Computed values

compound & space group & functional & average Bader charge of Ti [e] & average Bader charge of Fe [e] & average Bader charge of Co [e] \\
\hline
Ti4Fe3Co & Pmmm & DFT-r2SCAN & 1.27 & -1.27 & -1.28 \\